When orthorhombic Hf$_{5}$P$_{7}$Pd$_{9}$ in Amm2, orthorhombic (r²SCAN geometry, a < c < b setting) is calculated with LAK, the mean Fermi velocity is 2.60 ×10⁵ m/s.

We ran LDA on r2SCAN+rVV10 geometries on an isolated slab of 6 cation layers cut parallel to the (001) plane of β-Ga$_{2}$O$_{3}$ (space group C2/m) (Miller indices based on a 12.2 × 3.0 × 5.8 Å unit cell, relaxed in-plane lattice constants, areas taken before relaxation, unpassivated) (remark: not checked against measurements) and found that its surface energy (mean of both faces) is 1.66 J/m2, its energy relative to the bulk β (C2/m) phase is 321.8 meV per cation and its magnitude of the difference between its faces' vacuum levels is 0.00 eV.

We ran r2SCAN meta-GGA on the hcp Ru(0001) / W-terminated W5Si3-type W5Si3(110) junction (bottom-up sequence, lattice matching 16:3 (surface cells), largest strain 0.9%, in-plane rotation of close-packed rows 9° per successive crystal) (remark: an idealized interface; a lower structure may exist) and found that its net Bader charge per area of the lower Ru is -5.9 e/nm² and its net Bader charge per area of the upper W5Si3 is 5.9 e/nm².

We ran HSE06-D3(BJ)//r2SCAN+rVV10 on the reaction ZnCl* + F* → Zn vacancy + ZnFCl(g) at a top Zn atom (originally bonded to 5 F) on (110) surface of ZnF$_{2}$ (periodic surface cell, 1.65 nm² in area) (remark: not checked against measurements) and found that its desorption energy of the etch product is 3.16 eV.

We ran HISS + transition-state theory with r2SCAN prefactors on interstitial H in amorphous In-Ga oxide (In:Ga = 1:2) (mean over sites) (remark: a learned potential made the glass; not checked against measurements) and found that its log10 of the lowest-barrier hop's rate per second (charge +1, the proton moves to another O, at 100 °C) is 2.8, its log10 of the lowest-barrier hop's rate per second (charge +1, the proton moves to another O, at 250 °C) is 5.4 and its log10 of the lowest-barrier hop's rate per second (charge +1, the proton moves to another O, at 400 °C) is 7.1.

We ran r2SCAN meta-GGA on the Mo-S pair (Mo on Cu's site and S on Cu's site) in Cu in Fm-3m (108-site supercell) and found that its Mo-S distance (in the most stable configuration found) is 2.38 Å.

When the gas-phase dissociative ionization e⁻ + CoEt(CO)3 → Co(CO)3 + C2H5⁺ + 2 e⁻ is calculated with r2SCAN-D4//ωB97X-D3(BJ) (remark: not checked against measurements; the double hybrid and the other functionals disagree), the thermochemical threshold energy at 0 K is 10.24 eV.

We ran r2SCAN+rVV10 on the etch step (*Ge)2(*SiH)Ge(OH) + H2O(g) → (*Ge)(*SiH)Ge(OH)2 + *GeH (H2O breaking the Ge-Ge back bond) on Si0.5Ge0.5(100)-(2×1), with one H on each dimer atom (1.22 nm² cell) (remark: this method missed its lab check on barriers; one random arrangement of the alloy) and found that its activation barrier (from the adsorbed state) is 1.61 eV, its transition-state energy (relative to the separated reactants) is 1.12 eV and its reverse barrier is 0.78 eV.

When $\mathrm{Y_{Si}}$ in α-quartz O$_{2}$Si in P3$_{2}$21, trigonal (charge +1, spin 1, about C1 symmetry, nucleus: O with 2 Si at 1.61 Å, 2.6 Å from the atom with the most spin) is calculated with r2SCAN on HSE06 geometries (remark: a lower, rearranged state exists; in a test radical the isotropic part was over 25% off the all-electron value), the isotropic ¹⁷O hyperfine coupling a is -8.27 MHz and the axial ¹⁷O hyperfine coupling b (A∥ = a + 2b) is -2.52 MHz.

We ran DFT-LDA on rutile TiO2 with 1 Ca for Ti and 2 Ta for Ti in 8 formula units (lowest arrangement found, stress-free, space group Cm, the ideal rutile cell's axes a ≤ b) (remark: not checked against measurements; the cell is polar, so this may be a frozen ferroelectric's response; undoped rutile TiO2 comes out much too soft; includes local shifts around the defects) and found that its ionic polarization from formal charges is 11.0 μC/cm².

When a Zn atom (bonded to 4 O; 2.33 Å from the defect) at an O vacancy holding one H (charge +1; as H on metal; the missing O was bonded to 1 Ga and 2 Zn; nearest metals Ga at 1.5 Å, Zn at 2.0 Å, Zn at 2.6 Å, Ga at 2.9 Å and Ga at 2.9 Å) in amorphous InGaZnO$_{4}$ generated with a cooling rate of 3 K/ps is calculated with LAK on r2SCAN geometries (remark: such values missed their lab check; a learned potential made the glass; includes a lasting rearrangement of the glass), the quadrupole coupling C_Q of ⁶⁷Zn is 20.6 MHz.

When the gas-phase reaction Si(CH3)3(OCH3) + Si(OH)(OSiH3)3 → Si(CH3)3(OSi(OSiH3)3) + CH3OH (second reactant: a molecular model of a lone silanol; surface modeled: silica) is calculated with ωB97M-V//ωB97X-D3(BJ) (remark: not checked against measurements), the reaction enthalpy at 298 K is -25.6 kJ/mol, the Gibbs energy of reaction at 100 °C and 1 bar is -11.9 kJ/mol, the Gibbs energy of reaction at 200 °C and 1 bar is -7.8 kJ/mol, the Gibbs energy of reaction at 300 °C and 1 bar is -3.6 kJ/mol and the Gibbs energy of reaction at 400 °C and 1 bar is 0.6 kJ/mol.

When $\mathrm{Zn_{W}}$ in 2H-Se$_{2}$W (best-case growth conditions for incorporation, μ_Zn = -1.66 eV and μ_W = -1.83 eV with the elemental standard states as zero) is calculated with r2SCAN+rVV10 with HSE06 band edges (remark: the defect may not keep this charge in a larger cell; not checked against measurements), the formation energy with Fermi level at valence band top (charge +2) is 4.32 eV.

We ran r2SCAN meta-GGA on the coincidence interface of Ir(111) with Ta-terminated WC-type TaN(0001) (matched at 16:13 surface cells, rotated by 13.9°, TaN strained by 2.7% and 2.7%) (remark: an idealized interface) and found that its lowest formation energy of an interfacial Ir vacancy (against bulk Ir) is 1.15 eV and its lowest formation energy of an interfacial Ir interstitial (against bulk Ir) is 4.11 eV.

We ran rev-vdW-DF2//r2SCAN+rVV10 on the reaction [CH2O3S]H* + RuO4 → [CH2O3S]ORuO2(OH)* at a full inhibitor layer of methanesulfonic acid (bound by MeSO3H + NH2* → CH3SO3* + NH3; 3.4 per nm²) on amorphous Si$_{3}$N$_{4}$ film surface with NH$_{2}$ and NH site densities of 4.3 and 4.3 nm⁻², respectively (1.16 nm² of surface per supercell) (remark: not checked against measurements; its edge-sharing tetrahedra may be unusually reactive; one patch of a glass that a learned potential made; the slab has a lower form) and found that its reaction energy (from the separated reactants to the adsorbed products) is -0.64 eV.

We ran r2SCAN+rVV10 on SiH3Cl adsorbed on hydroxylated monoclinic HfO2(-111), with 2.3 terminal OH and 2.3 bridging OH per nm² (coverage 0.76 per nm², reacted: split into SiH3 (on Hf and O) and Cl (on Hf), 1 Si-Cl bond opened) (remark: not checked against measurements; other products may be lower) and found that its reactive adsorption energy from the gas (negative if exothermic) is -1.84 eV.